hydroxyl-terminated α-Al2O3(0001), 15.3 bridging OH per nm², reaction O-WCl4* + H2O → O-WCl3(OH)* + HCl (co-reactant's ligand exchange; following O-H* + WCl5 → O-WCl4* + HCl; the grafted W is bonded to one O of the surface), 1.37 nm² cell
functional: r2SCAN+rVV10
q_Bader of the reacting W atom at the TS: 2.43 e
q_Bader of the reacting Cl atom at the TS: -0.73 e
q_Bader of the reacting O atom at the TS: -1.20 e
q_Bader of the reacting H atom at the TS: 0.62 e